r²SCAN run on reduced-density amorphous InGaZnO4 (ρ = 5.53 g cm⁻³), O atom (bonded to 1 In, 1 Ga and 1 Zn; 3.62 Å from the defect) at interstitial H (charge -1; as a hydroxyl; nearest metals In at 2.5 Å, Ga at 2.6 Å, In at 2.8 Å, In at 2.8 Å and Zn at 2.9 Å) (remark: not checked against measurements; a learned potential made the glass; it may ionize in a larger cell; metals trap two of the electrons, and in HSE06 such forms are almost never as stable as charge +1; without the cell's charged background, about 0.2 eV higher per unit of positive charge; with the core hole its sign may differ) finished: initial-state ΔBE(O 1s) vs. the O mean in the defect-free film = -0.06 eV, ΔEB(O 1s, initial state) with respect to the same site in the defect-free cell = 0.06 eV